## cubic LuH2, Lu-site Y, 1 out of 8
optB88-vdW results
remark: doubtful: it includes the strain energy of another functional's geometry
substitution energy E_sub: -0.1 eV

## MoAs (space group P6_3/mmc), Mo-site W (site 2 of 2), 1 out of 16
r2SCAN results
substitution energy E_sub: 0.8 eV

## α-Si3N4, N-site S (site 4 of 4), 1 out of 16
MACE-MPA-0+D3(BJ) (machine-learned potential) results
substitution energy E_sub: 2.2 eV

## LaAlO3 (space group Imma), Al-site Zn, 1 out of 8
r2SCAN results
substitution energy E_sub: 6.7 eV

## CdMgBr2I2 (space group Pmm2), Se substituting for I (next to 2 Cd), 1 in 8
PBE results
remark: doubtful: it includes the strain energy of another functional's geometry
substitution energy E_sub: 1.6 eV

## YAlO3 (space group Imma), Y-site Sc, 1 out of 8
PBE results
substitution energy E_sub: 0.8 eV

## Sn2CGe (space group R3m), Sn-site In (3-fold site), 1 out of 14
PBEsol results
substitution energy E_sub: -0.4 eV

## YScInN3 (space group Cm), N-site S (site 2 of 6), 1 out of 12
PBEsol results
substitution energy E_sub: 1.1 eV

## VMoSTe3 (space group P3m1), Te-site As (site 2 of 3), 1 out of 12
SevenNet-0 (machine-learned potential) results
remark: doubtful: it includes the strain energy of another functional's geometry
substitution energy E_sub: 0.1 eV

## CsRbSnI6 (space group F-43m), Al substituting for Sn, 1 in 4
MACE-MPA-0 (machine-learned potential) results
substitution energy E_sub: -0.3 eV

## MgCuP (space group Pnma), Cu-site Ni, 1 out of 8
r2SCAN results
substitution energy E_sub: -0.3 eV

## SbI3Cl8 (space group P-1), O substituting for Cl (site 2 of 4), 1 in 24
SevenNet-0+D3(BJ) (machine-learned potential) results
substitution energy E_sub: 0.8 eV